formula & symmetry & system & method & remark & result \\
\hline
Ga$_5$As$_3$Se$_3$ & No. 25 & substitutional germanium on the arsenic site (site 1 of 2), site fraction 1/12 & DFT (r2SCAN) & - & cell length a 3.927 Å; unit cell dimension b 11.86 Å; c 5.685 Å; ⟨d⟩ from the doped site to its 4 NNs 2.397 Å; volume change per atom 0.141 % \\
HfGeO$_4$ (hafnium germanate) & No. 88 & substitutional strontium on the hafnium site, site fraction 1/4 & DFT (r2SCAN) & - & cell length a 4.921 Å; c 10.87 Å; ⟨d⟩ from the doped site to its 8 NNs 2.452 Å; volume change per atom 6.155 % \\
Sr2As & I4/mmm & Ge substituting for As, 1 in 10 & DFT (r2SCAN) & - & cell length a 4.830 Å; c 16.95 Å; ⟨d⟩ from the doped site to its 9 NNs 3.348 Å; volume change per atom 0.020 % \\
RuRh$_8$ & No. 139 & - & DFT (r2SCAN) & - & cell length a 8.059 Å; c 3.794 Å; theoretical density 12.46 g/cm3; average nearest-neighbor distance 2.657 Å; minimum distance between any two atoms 2.642 Å \\
V$_4$W$_3$ & No. 139 & - & DFT (r2SCAN) & - & cell length a 3.070 Å; c 21.30 Å \\
MgPb2Sn2S5 & R3m & - & DFT (r2SCAN) & - & cell length a 4.062 Å; c 50.50 Å \\
La$_2$Ni$_4$AuSb$_3$ & No. 115 & substitutional mercury on the gold site, site fraction 1/4 & DFT (r2SCAN) & - & cell length a 4.458 Å; c 9.982 Å; ⟨d⟩ from the doped site to its 4 NNs 2.559 Å; volume change per atom 0.422 % \\
Mo$_4$Al$_3$ & No. 139 & substitutional manganese on the molybdenum site (next to 6 Al and 8 Mo), site fraction 1/20 & DFT (r2SCAN) & - & cell length a 3.211 Å; c 20.55 Å; ⟨d⟩ from the doped site to its 14 NNs 2.846 Å; volume change per atom -1.096 % \\
K4AuCl3 & Pm-3m & - & DFT (r2SCAN) & - & cell length a 6.395 Å \\
YIn$_3$N$_4$ & No. 221 & substitutional carbon on the nitrogen site (next to 6 In), doped with 25% carbon & DFT (r2SCAN) & - & cell length a 4.766 Å; ⟨d⟩ from the doped site to its 6 NNs 2.383 Å; volume change per atom 2.125 % \\
Ba$_2$MgIrO$_6$ & No. 225 & - & DFT (PBEsol) & not the ground state & cell length a 8.052 Å \\
VW2CN2 & P-6m2 & Zr substituting for W, 1 in 8 & DFT (r2SCAN) & - & cell length a 2.873 Å; c 8.323 Å; ⟨d⟩ from the doped site to its 6 NNs 2.247 Å; volume change per atom 1.753 % \\
Co$_2$PtNi & No. 123 & - & DFT (PBEsol) & - & cell length a 3.579 Å; c 3.653 Å \\
Pd$_2$Au$_2$Al & No. 139 & substitutional zinc on the aluminum site, site fraction 1/5 & DFT (r2SCAN) & - & cell length a 2.930 Å; c 18.16 Å; ⟨d⟩ from the doped site to its 8 NNs 2.591 Å; volume change per atom -0.133 % \\
Mg$_2$Si (magnesium silicide) & No. 225 & substitutional calcium on the magnesium site, site fraction 1/16 & DFT (r2SCAN) & - & cell length a 6.385 Å; ⟨d⟩ from the doped site to its 4 NNs 2.833 Å; volume change per atom 2.731 % \\
α-magnesium sesquicarbide & - & substitutional gold on the magnesium site, site fraction 1/12 & DFT (r2SCAN) & - & cell length a 5.315 Å; unit cell dimension b 6.505 Å; c 3.646 Å; ⟨d⟩ from the doped site to its 5 NNs 2.387 Å; volume change per atom 1.042 % \\